Simulation summary

Q: What does DFT-r2SCAN give for TiRuBeSn in F-43m?
A: The net spin moment is 0.00 μB per atom.

Q: What does DFT-r2SCAN give for Ba₂MoO₅ in Pna2₁?
A: The net spin moment is 0.00 μB per atom.

Task: estimate the DFT-r2SCAN result for Sc₆Ti₂O₁₃ in Cm.
Answer: net spin moment 0.00 μB per atom

Q: What does DFT-r2SCAN give for Na2PrIO6 in P21/c (remark: 4f moments left out)?
A: The net spin moment is 0.00 μB per atom.

Q: What does DFT-PBEsol give for LaAuTe in Pnma?
A: The net spin moment is 0.00 μB per atom.

Task: estimate the r2SCANh result for Tl3InSb2Te2Se4 in P-3m1.
Answer: net spin moment 0.00 μB per atom

Task: estimate the DFT-HSE06 result for SnSe in Cmc21.
Answer: net spin moment 0.00 μB per atom

Task: estimate the r2SCAN+U result for TiSn₂O₄ in P4₂/mbc.
Answer: net spin moment 0.00 μB per atom

Q: What does r2SCAN+rVV10 give for (NF₃)(CF₄) in P2₁/m?
A: The net spin moment is 0.00 μB per atom.

Q: What does DFT-r2SCAN give for GaAl₃N₄ in Pmn2₁?
A: The net spin moment is 0.00 μB per atom.

Q: What does DFT-r2SCAN give for Mg2GeTe4 in I-42m?
A: The net spin moment is 0.00 μB per atom.

Q: What does DFT-r2SCAN give for YCoC in P4₂/mmc?
A: The net spin moment is 0.00 μB per atom.

Q: What does r2SCAN+rVV10 give for Ga₇Hf₈N₈S₂Cl₄ in P-3?
A: The net spin moment is 0.00 μB per atom.

Q: What does DFT-r2SCAN give for PaNb₃O₆ in R-3?
A: The net spin moment is 0.00 μB per atom.

Q: What does DFT-PBEsol give for AlZr₄N₃ in P6₃/mmc?
A: The net spin moment is 0.00 μB per atom.

Task: estimate the r2SCAN+rVV10 result for Nb₅TlPb₂Te₂ in P4/mmm.
Answer: net spin moment 0.00 μB per atom

Q: What does DFT-r2SCAN give for LiAg₂SbSeS₃ in P1?
A: The net spin moment is 0.00 μB per atom.

Q: What does DFT-r2SCAN give for LaPrNiN₂ in Pnma (remark: 4f moments left out)?
A: The net spin moment is 0.00 μB per atom.

Q: What does r2SCAN+U give for Cs3MoO4 in P21/m?
A: The net spin moment is 0.00 μB per atom.

Task: estimate the DFT-r2SCAN result for Na₅Ca₃Pd in P-62m.
Answer: net spin moment 0.00 μB per atom

Task: estimate the DFT-r2SCAN result for LuBi in P-6m2.
Answer: net spin moment 0.00 μB per atom

Task: estimate the DFT-HSE06 result for Ba₂Sr₃Ge₂N₆ in C2/c.
Answer: net spin moment 0.00 μB per atom

Task: estimate the r2SCAN+U result for CsCr₃O₈ in Pnma.
Answer: net spin moment 0.00 μB per atom

Task: estimate the r2SCAN+rVV10 result for BBi in F-43m.
Answer: net spin moment 0.00 μB per atom